Computed values

tetragonal HgZn2CdS4 (No. 82) / HSE / volume: 23 Å³ per atom
hexagonal KGeBi (No. 186) / GGA-PBEsol / volume: 33 Å³ per atom